DFT results

[PBE+rVV10L] S4 Se1 Sn3 Te3 Ti1 (Cm, No. 8) (remark: doubtful: it includes the strain energy of another functional's geometry): ΔE_mix vs. R3m TiSn₃S₄Te₄ and R3m TiSn₃S₄Se₄ = -10.85 meV per atom